With r2SCAN+rVV10, we obtain for CoAu₃(NH₃)₆(CN)₆·2H₂O (space group P-1) a volume of 10.0 Å³ per atom.
With r2SCAN shifted to the HSE06 gap with spin–orbit coupling, we obtain for SbF₃ (space group Ama2) an onset of direct absorption at 1 per μm of 6.02 eV, a calculated onset above band gap of 0.31 eV, an onset of direct absorption at 10 per μm of 6.09 eV, a direct absorption at 589 nm of 0.00 per μm and an efficiency of an ideal solar cell 0.5 μm thick by direct absorption of 0.0 %.
With DFT (r2SCAN), we obtain for Cr₂SbS₂ (space group P2₁/m) an elastic constant (C44) of 39.1 GPa, an elastic constant (C55) of 35.2 GPa, an elastic constant (C66) of 39.1 GPa, an elastic constant (C15) of 8.4 GPa, an elastic constant (C25) of 1.0 GPa and an elastic constant (C35) of 15.1 GPa.
With r2SCAN+rVV10, we obtain for BaSc₂Bi₂S (space group P4/mmm) a states at the Fermi level per eV per atom of its element (Ba 5d) of 0.24, a states at the Fermi level per eV per atom of its element (Sc 3d) of 0.70, a states at the Fermi level per eV per atom of its element (Bi 6s) of 0.021, a states at the Fermi level per eV per atom of its element (Bi 6p) of 0.20 and a states at the Fermi level per eV per atom of its element (S 3p) of 0.047.
With r2SCAN+U, we obtain for K₂PuO₃ (space group C2/m) a nearest neighbours (Pu–O) of 2.27 Å and a nearest neighbours (K–O) of 2.60 Å.
With hybrid DFT (HSE06), we obtain for C13H18N2O4S (space group P-1) a calculated band gap of 4.83 eV.
Calculations on Y₂CuSe (space group Cmcm) with DFT (r2SCAN) yield a calculated band gap of 0.00 eV.
With DFT (r2SCAN), we obtain for La2IrGa10 (space group I4/mmm) an interband ε2 (0.5 eV) of 93, an interband ε2 (0.75 eV) of 59, an interband ε2 (1 eV) of 29, an interband ε2 (1.25 eV) of 27, an interband ε2 (1.5 eV) of 27 and an interband ε2 (2 eV) of 29.
With hybrid DFT (HSE06), we obtain for CaY2F8 (space group Fmm2) a calculated band gap of 9.50 eV.
With DFT (r2SCAN), we obtain for Ca₃RhZn₈ (space group R3m) a mean interband ε2 from 800 to 2500 nm of 55.
Calculations on Ti4CuC2 (space group Cmcm) with DFT (r2SCAN) yield an interband ε2 (0.5 eV) of 56, an interband ε2 (0.75 eV) of 37, an interband ε2 (1 eV) of 36, an interband ε2 (1.25 eV) of 25, an interband ε2 (1.5 eV) of 18 and an interband ε2 (2 eV) of 13.
Calculations on Pt₄AuZn (space group P4/mmm) with DFT (r2SCAN) yield an electrons per atom (filled shells, Pt 5d) of 9.1, a band centre from the Fermi level (filled shells, Pt 5d) of -2.99 eV, an electrons per atom (filled shells, Au 5d) of 9.7, a band centre from the Fermi level (filled shells, Au 5d) of -4.22 eV, an electrons per atom (filled shells, Zn 3d) of 10 and a band centre from the Fermi level (filled shells, Zn 3d) of -7.22 eV.